First-principles data

tetragonal Cu₃SbTe₄ (I4̄2m), neutral Cu antisite on the Sb site, pure-element reservoirs, 40-atom supercell | HSE06 hybrid DFT (remark: doubtful: it includes the strain energy of another functional's geometry) | energy of formation 1.05 eV
orthorhombic Ca₂CoCuN₂ (Pmmm), neutral Co vacancy, pure-element reservoirs, 24-atom supercell | HSE06 hybrid DFT (remark: doubtful: it includes the strain energy of another functional's geometry) | energy of formation 2.05 eV
tetragonal MgMnAu₁₄ (P4/mmm), neutral Mg antisite on the Au site (site 2 of 5), pure-element reservoirs, 32-atom supercell | r²SCAN+rVV10 (remark: doubtful: it includes the strain energy of another functional's geometry) | energy of formation -1.39 eV
monoclinic Pt₄S₂Se₃Te₃ (Pm), neutral Se vacancy (site 1 of 3), pure-element reservoirs, 24-atom supercell | GGA-PBEsol | energy of formation 1.73 eV